Task: estimate the SG4 result for the neutral V_Ti defect in TiNi9Si2 (P4/mmm, No. 123) (calculated in a cell of 48 atoms).
Answer: near-Fermi-level density of states (DOS, window half-width ≈ 0.4 eV) 0.829 states/eV per atom